Simulation summary

PBEsol predicts that the (100) facet of cadmium mercury selenide (Cd4HgSe5) (I-4m2) (6.5 Å thin film) has an electron affinity (EA) of 4.29 eV.